HSE06 on r2SCAN geometries predicts that interstitial Cu at the perfect screw dislocation in Si (Fd-3m) (Burgers vector 1/2⟨110⟩, line along ⟨110⟩, core structure: glide set, reconstructed with a double period, one defect per 15.4 Å of line) (remark: the same calculation in r2SCAN missed its lab check; the clean core has a lower form, which was corrected for) has a defect–dislocation binding energy for q = +1, positive for attraction of 0.55 eV and a defect–dislocation binding energy for q = 0, positive for attraction of 0.83 eV.